Simulation summary

| crystal | theory | shortest bond from adsorbate C to surface N [Å] | shortest bond from adsorbate C to surface Ti [Å] |
|---|---|---|---|
| atomic C adsorbed on N/Ti-terminated TiN(100) | rev-vdW-DF2 | 1.31 | 2.49 |